DFT results

PBEsol gives In4ScSbAs5N (space group P3m1, trigonal) (on the lattice of In4ScAlAs5N) a near-Fermi-level density of states (DOS, window half-width ≈ 0.4 eV) of 0.269 states/eV per atom. LDA predicts that Co3Ni2Si10 (space group C2/m) (-3% uniaxial strain along [100], other dimensions held) has a near-Fermi-level density of states (DOS, window half-width ≈ 0.4 eV) of 0.206 states/eV per atom, a strain energy of 12.17 meV/atom and a σ (uniaxial, tension positive) of -11.09 GPa.